According to r2SCAN meta-GGA, Fe on the In site in zinc-blende InSb (1 of 16 replaced) (remark: doubtful) has a substitution energy of 1.7 eV.
According to DFT (PBEsol), Pb on the vanadium site in VOF (#166) (1 of 8 replaced) has a substitution energy of 2.4 eV.
According to SevenNet-0 (machine-learned potential), In substituting for Al (site 2 of 3) in Hf8Al3Ge (P422) (1 in 6) has a substitution energy of 1.1 eV.
At the DFT-LDA level, Cl substituting for S (next to 2 Pt and 1 Sn) in Sn2PtS2Se4 (Cm) (1 in 6) (remark: doubtful: it includes the strain energy of another functional's geometry) shows a substitution energy of 0.0 eV.
According to revTPSS, Ge on the Si site in NaAlSi (#129) (1 of 8 replaced) (remark: doubtful: it includes the strain energy of another functional's geometry) has a substitution energy of -0.3 eV.
At the WC level, K on the Ba site in Cs$_{2}$BaHfS$_{4}$ (#164) (1 of 4 replaced) (remark: doubtful: it includes the strain energy of another functional's geometry) shows a substitution energy of 3.1 eV.
At the DFT-LDA level, Cl on the S site (site 3 of 3) in Mo$_{4}$S$_{3}$Te$_{5}$ (#8) (1 of 6 replaced) (remark: doubtful: it includes the strain energy of another functional's geometry) shows a substitution energy of 0.9 eV.
At the rVV10 level, Pt on the Ni site in CaNiZnP$_{2}$ (#119) (1 of 5 replaced) (remark: doubtful: it includes the strain energy of another functional's geometry) shows a substitution energy of 0.0 eV.
At the DFT (PBE) level, Zn substituting for Al in Mg2AlIn (P2/m) (1 in 8) (remark: doubtful: it includes the strain energy of another functional's geometry) shows a substitution energy of -0.1 eV.
At the DFT (PBE) level, Cl substituting for O (site 3 of 4) in ZrHf3O8 (P2/m) (1 in 16) shows a substitution energy of 4.4 eV.
According to rev-vdW-DF2, Bi on the Si site (site 5 of 5) in GeSi$_{5}$N$_{8}$ (#6) (1 of 15 replaced) (remark: doubtful: it includes the strain energy of another functional's geometry) has a substitution energy of 7.9 eV.
At the PET-OMAD-S (machine-learned potential) level, substitutional In in Ge (#164) (1 of 36 replaced) shows a substitution energy of 0.5 eV.